formula & case & method & remark & initial-state In 1s binding-energy shift (relative to its element's mean in the defect-free film) [eV] & initial-state In 1s binding-energy shift (relative to the same atom without the defect) [eV] \\
\hline
amorphous In-Ga-Zn-O (In:Ga:Zn = 3:1:1) & In atom (bonded to 7 O; 2.36 Å from the defect) at interstitial H (charge -1; as a hydroxyl; nearest metals In at 2.4 Å, In at 2.5 Å, In at 2.9 Å, Ga at 2.9 Å and Ga at 3.3 Å) & r²SCAN & not checked against measurements; a learned potential made the glass; metals trap two of the electrons, and in HSE06 such forms are almost never as stable as charge +1; without the cell's charged background, about 0.2 eV higher per unit of positive charge; with the core hole its sign may differ & 0.12 & -0.24 \\